| Crystal | Space group | Case | Functional | Remark | Result |
|---|---|---|---|---|---|
| (001) AgInBi surface | Immm | d_slab = 11.7 Å | DFT-LDA | - | surface energy σ 0.94 J m⁻² |
| Ti2TaSn | P4/mmm | - | mBEEF | doubtful: it includes the strain energy of another functional's geometry | E_form -0.29 eV/atom |
| Ti2Sn | P6_3/mmc | Zn incorporated on the Sn sublattice (ZnSn), 1 in every 12 substituted | r²SCAN+rVV10 | - | density of electronic states g(E) within roughly 0.4 eV on either side of the Fermi level 0.816 states/eV per atom |
| Mg2Pb3Se3TeS | Imm2 | - | DFT (PBEsol) | doubtful: the cell and its end members may not have kept one structure | Mg2Pb3Se3Te2–Mg2Pb3Se3S2 mixing energy (Imm2 endmembers as reference) 9.357 meV atom⁻¹ |
| CaFe2Ni3 | P6/mmm | Hf substituting for Ca, 1 in 6 | BEEF-vdW | doubtful: it includes the strain energy of another functional's geometry | substitution energy -0.08 eV |
| (001) NbCoGe surface | Pnma | d_slab = 3.5 Å | r2SCAN meta-GGA | - | density of electronic states g(E) within roughly 0.2 eV on either side of the Fermi level 1.149 states/eV per atom |
| BaSbSe2F | P21/c | - | r²SCAN+D3(BJ) | - | unit-cell parameter a 14.32 Å; b 6.214 Å; cell parameter along the c axis 6.179 Å; mass per unit volume 5.269 g/cm^3; average distance from each atom to its closest neighbor 2.598 Å; cell angle beta (conventional cell) 91.90 deg |
| LiTl2SbCl6 | C2/m | neutral Tl vacancy (VTl), periodic cell with 30 atoms | DFT (PBEsol) | - | net magnetic moment of the simulation cell (spin only) 1 μ_B; maximum atom-resolved spin moment 0.189 μ_B |
| CaSn2O3 | Pnma | - | HSE06+D3 | - | theoretical energy gap 2.24 eV |
| Hf4Ta2Al3C3 | C2/c | neutral Al vacancy (8-fold site), 24-atom cell, from the pure elements | HSE06 hybrid DFT | doubtful: it includes the strain energy of another functional's geometry | formation enthalpy 3.30 eV |
| (100) CoPt2Ni surface | I4/mmm | d_slab = 9.4 Å | HSE06 hybrid DFT | doubtful: the cells may be in different spin or electronic states, so their differences needn't come from the stated change | net magnetic moment μ 1.08 Bohr magnetons per atom |
| Pd6Zn2B | - | (111) film, about 9 Å thick (on the ordered crystal's own axes) | HSE06 hybrid DFT | doubtful | density of electronic states g(E) within roughly 0.2 eV on either side of the Fermi level 0.179 states/eV per atom |
| ScAgSe2 | P212121 | (100) surface, 6.0 Å film | r²SCAN+D3(BJ) | doubtful: it includes the strain energy of another functional's geometry | surface energy σ 0.81 J m⁻² |
| MgYScAl | F-43m | neutral Y on the Al site (YAl), periodic cell with 32 atoms | DFT (PBEsol) | - | density of electronic states g(E) within roughly 0.4 eV on either side of the Fermi level 0.829 states/eV per atom |
| LaPt2Zn2 | I4/mmm | Cd incorporated on the Zn sublattice (CdZn), 1 in every 10 substituted | r2SCAN meta-GGA | - | density of electronic states g(E) within roughly 0.4 eV on either side of the Fermi level 0.427 states/eV per atom |
| W2Mo5C7 | P-6m2 | Ta incorporated on the Mo sublattice (TaMo) (site 1 of 3), x_Ta = 6.67% | r2SCAN meta-GGA | - | unit-cell parameter a 2.916 Å; cell parameter along the c axis 19.79 Å; mean dopant-site bond length (CN = 6) 2.229 Å; per-atom volume change ΔV/V_0 0.489 % |